4H-SiC (P63mc), B on Si's site next to Be on Si's site, 4H polytype, charge 0, spin 1/2, on the hexagonal site of Si and the hexagonal site of Si, about C1 symmetry, nucleus: Si with 4 C at 1.87 to 1.90 Å, 1.87 Å from the atom with the most spin / r²SCAN on HSE06 geometries (remark: the cell is far too small for this state) / site spin magnetisation (Voronoi-cell integration) 0.001 electrons
HfZrO4 (Pc, monoclinic), H_{i}-Ti_{Hf} associate, polar orthorhombic phase, Hf and Zr in alternate (001) planes, charge 0, spin 1/2, about C1 symmetry, nucleus: Hf with 7 O at 2.02 to 2.26 Å, 3.99 Å from the atom with the most spin / PBEsol on HSE06 geometries / site spin magnetisation (Voronoi-cell integration) 0.002 electrons
monoclinic HfO2, Ti_{Hf}-S_{O} associate, charge -2, spin 1, on the O site with 3 Hf at a mean 2.08 Å, about C1 symmetry, nucleus: Hf with 6 O at 2.02 to 2.29 Å and 1 S at 2.51 Å, 3.46 Å from the atom with the most spin / PBEsol on HSE06 geometries / site spin magnetisation (Voronoi-cell integration) 0.016 electrons
monoclinic ZrO2 (P21/c, monoclinic), Tc_{Zr}, charge +2, spin 1/2, about C1 symmetry, nucleus: Tc with 7 O at 1.81 to 2.34 Å, part of the defect and with the most spin / r²SCAN on HSE06 geometries / site spin magnetisation (Voronoi-cell integration) 0.780 electrons
AlN, Ti_{Al}-O_{N} associate, charge 0, spin 1, about Cs symmetry, nucleus: Al with 4 N at 1.84 to 1.91 Å, 3.15 Å from the atom with the most spin, mean of 2 alike / r²SCAN on HSE06 geometries / site spin magnetisation (Voronoi-cell integration) 0.006 electrons
ZrSiO4 (I41/amd), Y on Zr's site, charge 0, spin 1/2, about C1 symmetry, nucleus: Y with 8 O at 2.22 to 2.39 Å, part of the defect, 4.83 Å from the atom with the most spin / HSE06 hybrid DFT (remark: the defect's images may have set the spin's place) / site spin magnetisation (Voronoi-cell integration) 0.002 electrons / local p-channel spin population (PAW-sphere projection) 0.003 electrons / d-projected spin magnetization within the atom's PAW sphere 0.001 electrons
GaAs, Ga_{As}-Ga_{As} associate, charge -1, spin 1/2, about C1 symmetry, nucleus: Ga with 3 As at 2.45 Å and 1 Ga at 2.55 Å, 2.55 Å from the atom with the most spin / PBEsol on HSE06 geometries (remark: sensitive to the k-mesh) / site spin magnetisation (Voronoi-cell integration) 0.121 electrons
Si, Cu_{i}-Ge_{Si} associate, charge 0, spin 1/2, about C2v symmetry, nucleus: Si with 4 Si at 2.35 to 2.39 Å and 1 Cu at 2.42 Å, 2.42 Å from the atom with the most spin, mean of 2 alike / PBEsol on HSE06 geometries (remark: probably depends on the cell's size) / site spin magnetisation (Voronoi-cell integration) 0.017 electrons
zinc-blende SiGe, P_{Si}-P_{Ge} associate, an ordered alloy, charge +1, spin 1/2, about C3v symmetry, nucleus: Ge with 4 Si at 2.40 Å, 5.98 Å from the atom with the most spin, mean of 3 alike / PBEsol on HSE06 geometries / site spin magnetisation (Voronoi-cell integration) 0.013 electrons
GaP, H_{i}-Cd_{Ga} associate, charge -1, spin 1/2, about C3v symmetry, nucleus: P with 1 H at 1.51 Å, 3 Ga at 2.35 to 2.36 Å and 1 Cd at 2.68 Å, 1.51 Å from the atom with the most spin / DD-PBE0 on HSE06 geometries (remark: this charge is never the stable one) / site spin magnetisation (Voronoi-cell integration) 0.121 electrons
MgO (Fm-3m), Na on Mg's site next to Ti on Mg's site, charge 0, spin 1/2, about Cs symmetry, nucleus: Ti with 6 O at 1.98 to 2.12 Å, part of the defect and with the most spin / r²SCAN on HSE06 geometries / site spin magnetisation (Voronoi-cell integration) 0.882 electrons
beta-Si3N4, V_{N}-Hf_{Si} associate, charge -2, spin 1/2, on the N site with 3 Si at a mean 1.74 Å, about Cs symmetry, nucleus: Si with 3 N at 1.80 to 1.82 Å, 2.62 Å from the atom with the most spin, mean of 2 alike / r²SCAN on HSE06 geometries / site spin magnetisation (Voronoi-cell integration) 0.099 electrons
HfSiO4 (I41/amd, tetragonal), Ni_{Hf}, charge -2, spin 1, about C2v symmetry, nucleus: Si with 4 O at 1.61 to 1.64 Å, 3.45 Å from the atom with the most spin, mean of 2 alike / DD-PBE0 on HSE06 geometries / site spin magnetisation (Voronoi-cell integration) 0.002 electrons
corundum (Al2O3), Ge_{Al}-F_{O} associate, charge +1, spin 1/2, about C1 symmetry, nucleus: F with 3 Al at 1.82 to 2.12 Å, part of the defect, 2.3 Å from the atom with the most spin / r²SCAN on HSE06 geometries (remark: this charge is never the stable one) / site spin magnetisation (Voronoi-cell integration) 0.093 electrons
hexagonal La2O3 (P-3m1, trigonal), C_{O}, charge 0, spin 1, on the O site with 6 La at a mean 2.73 Å, about C2h symmetry, nucleus: La with 6 O at 2.34 to 2.76 Å and 1 C at 2.79 Å, 2.79 Å from the atom with the most spin, mean of 4 alike / DD-PBE0 on HSE06 geometries / site spin magnetisation (Voronoi-cell integration) 0.044 electrons